Calculated properties

When a carbon dangling bond back-bonded to three silicon atoms near the interface of SiO₂ on the polar basal faces of 4H-SiC (model #2) (0.8 Å into the 4H-SiC from interface 2, the C face, (000-1), of 4H-SiC against SiO2, total charge 0, reaction: C• + H2 → C-H + H) is calculated with LC-ωPBE (remark: one path at one site in one model; the start is hardly a minimum; the same calculation in HSE06 missed its lab check), the forward barrier is 0.04 eV and the reaction energy (final less initial state) is -0.27 eV.
When an O₂Si≡Si• centre near the SiO₂/Si(001) interface, model 2 (0.9 Å into the amorphous SiO2 from interface 1, total charge 0, reaction: Si-H + NH3 → Si-NH2 + H2) is calculated with HSE06 (remark: one path at one site in one model; not checked against measurements), the forward barrier is 1.32 eV, the reverse barrier is 0.80 eV and the reaction energy (final less initial state) is 0.51 eV.
We ran r2SCAN+rVV10 on a dangling bond on an As atom back-bonded to one As, one Ga and one In, near the interface between Al₂O₃ and In₀.₅Ga₀.₅As(001) terminated by As (1.4 Å into the In0.5Ga0.5As from interface 2, the lower As-terminated (001) face of In0.5Ga0.5As against Al2O3, total charge 0, reaction: As-H + H′2 → As-H′ + HH′) (remark: one path at one site in one model; an end point may not be fully relaxed; more than one step, with one saddle converged; the path dips below its start; not checked against measurements) and found that its forward barrier is 0.76 eV.
We ran HISS on a near-interface Ge dangling bond with three Ge–Si back bonds in the SiO₂/unstrained Si₀.₇₅Ge₀.₂₅(001) system (0.5 Å into the Si0.75Ge0.25 from interface 2, total charge 0, reaction: Ge• + HCl → Ge-Cl + H) (remark: one path at one site in one model; the released atom ends up bonded, not free; not checked against measurements) and found that its forward barrier is 1.03 eV, its reverse barrier is 0.91 eV and its reaction energy (final less initial state) is 0.12 eV.
When a Si dangling bond (backed by three N) near the interface of SiO2 on Si3N4 (6.8 Å into the amorphous Si3N4 from interface 1, total charge 0, reaction: Si-H → bare Si + H on a nearby anion) is calculated with r2SCAN (remark: one path at one site in one model; not checked against measurements), the forward barrier is 2.63 eV, the reverse barrier is 0.64 eV and the reaction energy (final less initial state) is 1.99 eV.
When an O-vacancy defect near the Al-doped HfO₂/SiO₂/Si(001) interfaces (0.8 Å into the amorphous SiO2 from interface 2, the first interface of SiO2 with HfO2, total charge 0, reaction: Si-Si + a free H atom → Si• + H-Si, or a bridge of H) is calculated with LC-ωPBE (remark: one path at one site in one model; may include a change elsewhere in the stack; not checked against measurements), the forward barrier is 0.05 eV, the reverse barrier is 0.93 eV and the reaction energy (final less initial state) is -0.88 eV.
When a Si dangling bond (backed by three Si) near the interface of HfO2 on Si(001) (0.7 Å into the Si from interface 2, the lower (001) face of Si against HfO2, total charge 0, reaction: Si• + H2S → Si-SH + H) is calculated with LC-ωPBE (remark: one path at one site in one model; a route with other bond changes is lower; the released atom ends up bonded, not free; the reactants have a lower arrangement; not checked against measurements), the forward barrier is 0.20 eV.
We ran HSE06 on a Ge dangling bond (backed by two Ge and one Si) near the interface of SiO2 on relaxed Si0.25Ge0.75(001) (0.5 Å into the Si0.25Ge0.75 from interface 2, total charge 0, reaction: Ge• + H2O → Ge-OH + H) (remark: one path at one site in one model; the released atom ends up bonded, not free; an end point may not be fully relaxed; more than one step, with one saddle converged; not checked against measurements) and found that its forward barrier is 1.93 eV.
We ran HISS on a germanium dangling bond back-bonded to three germanium atoms near the interface of GeO₂ with Ge(001) (0.9 Å into the Ge from interface 1, total charge +1, reaction: Ge-H → bare Ge + H in a nearby bond) (remark: one path at one site in one model; a carrier stays in the bands, so the reacting atoms have another charge; not checked against measurements) and found that its forward barrier is 2.31 eV, its reverse barrier is 0.79 eV and its reaction energy (final less initial state) is 1.52 eV.
We ran r2SCAN on a Si dangling bond (backed by one Ge, one O and one Si) near the interface of HfO₂/SiO₂ on Si₀.₇₅Ge₀.₂₅(001) strained to Si (0.6 Å into the Si0.75Ge0.25 from interface 1, the upper (001) face of Si0.75Ge0.25 against SiO2, total charge 0, reaction: Si• + H2O → Si-OH + H) (remark: one path at one site in one model; the released atom ends up bonded, not free; an end point may not be fully relaxed; the path dips below its start; not checked against measurements) and found that its forward barrier is 0.37 eV.